Calculated properties

| Compound | System | Theory | Remark | avg. Zr polar shift ∥ a [Å] | Mean Zr polar displacement along the b axis [Å] | Average polar displacement of Zr along c [Å] |
|---|---|---|---|---|---|---|
| 8-formula-unit BaZrO3 perovskite supercell with 1 Y substituted for Zr and 1 F for O | lowest arrangement found, stress-free, space group Cm, pseudocubic axes a ≤ b ≤ c | PBEsol | not checked against measurements; includes local shifts around the defects | 0.014 | 0.001 | 0.001 |